Within DFT (r2SCAN), Hf on Zr's site next to interstitial O in monoclinic ZrO2 (space group P21/c) (charge +2) is found to have an atoms-in-molecules (AIM) charge of one oxygen atom 1.2 Å from the defect's center of -0.72 e, an atoms-in-molecules (AIM) charge of one oxygen atom 1.5 Å from the defect's center of -0.16 e, an atoms-in-molecules (AIM) charge of one oxygen atom 1.7 Å from the defect's center of -1.27 e, an atoms-in-molecules (AIM) charge of one oxygen atom 2.2 Å from the defect's center of -1.35 e, an average net Bader charge of 2 oxygen atoms at a distance of 2.5 Å from the defect centre of -1.33 e and an atoms-in-molecules (AIM) charge of one zirconium atom 2.6 Å from the defect's center of 2.68 e.
Within r2SCAN+rVV10, a C atom (bonded to 3 H and N; one of 6 alike) of intact adsorbed Al(NMe2)3 on amorphous HfO2 with 6.7 OH per nm² (coverage 0.84 per nm²) (remark: one small patch, and a learned potential made the glass; at best metastable, as a reacted form is lower) is found to have a length of the shortest carbon–hydrogen bond of 1.09 angstrom, a largest bonded C–H distance of 1.10 angstrom, a carbon–nitrogen bond length of 1.49 angstrom and a z coordinate relative to the highest non-hydrogen atom of the slab without adsorbate of 0.0 angstrom.
Within LAK on r2SCAN geometries, an O atom (bonded to 2 In and 1 Ga; 3.70 Å from the defect) at interstitial H (charge +1; as a hydroxyl; nearest metals In at 2.5 Å, Ga at 2.6 Å, In at 2.6 Å, Ga at 2.8 Å and In at 2.8 Å) in amorphous In-Ga oxide (In:Ga = 2:1) (remark: such values missed their lab check; a learned potential made the glass) is found to have a ¹⁷O quadrupole coupling constant (C_Q) of 5.02 MHz.
C substituting for Si close to the interface between SiO2 and 4H-SiC(1-100) (in 4H-SiC at 1.3 Å from interface 2, a (3C, 1O)-coordinated site) was studied in HISS (remark: one site in one model; one charge is only metastable; includes a wider rearrangement of the stack; its rebonding leaves an atom further out short of a bond; the same calculation in HSE06 missed its lab check), where its position of the +2/+1 charge transition level relative to the valence-band maximum of 4H-SiC equals -0.85 eV.